DFT results

According to r²SCAN+rVV10, a neutral vacancy on the Al sublattice in zinc aluminum telluride Zn3Al2Te6 (#146) has a change in net magnetic moment per vacancy of 1.79 μ_B.
According to r²SCAN, a neutral vacancy on the O sublattice in CaFe2O4-type Rh2NaO4 has a change in net magnetic moment per vacancy of -0.67 μ_B.
According to r²SCAN, a neutral B vacancy in Ba7B4S13 (C2/c) has a change in net magnetic moment per vacancy of 1 μ_B.
At the r²SCAN+rVV10 level, a neutral vacancy on the Te sublattice in bismuth cadmium aluminum telluride Bi2Cd3Al2Te3 (#160) shows a change in net magnetic moment per vacancy of 0.00 μ_B.
According to r²SCAN+rVV10, a neutral vacancy on the Cd sublattice in barium cadmium antimonide Ba2CdSb2 (#36) has a change in net magnetic moment per vacancy of 0.00 μ_B.
According to r²SCAN, a neutral vacancy on the Se sublattice in RuTeSe (#198) has a change in net magnetic moment per vacancy of 0.00 μ_B.
At the r²SCAN+rVV10 level, a neutral vacancy on the Te sublattice in erbium bismuth telluride ErBiTe3 (#160) (remark: 4f moments left out) shows a change in net magnetic moment per vacancy of 0.00 μ_B.
According to r²SCAN, a neutral vacancy on the S sublattice in K3SbS3 (#198) has a change in net magnetic moment per vacancy of 0.00 μ_B.